Calculated properties

K2AgAlCl6 [Fm-3m], +1.6% (001) biaxial strain, out-of-plane dimension fixed by DFT (LDA) => computed smallest direct gap 1.630 eV
SrPbSn2O6 [Pmm2] by DFT (PBEsol) => formation energy -1.93 eV/atom
In4SbAs2P [P-42m] by PBE+D3(BJ) (remark: doubtful: it includes the strain energy of another functional's geometry) => formation energy -0.13 eV/atom
Fe3CoS2Se2 [Pm], under uniaxial strain of -1% in the [100] direction by DFT (PBEsol) => density of states within about 0.2 eV of the Fermi level 0.762 states/eV per atom, energy relative to the unstrained cell 0.920 meV/atom, uniaxial stress, positive in tension -2.228 GPa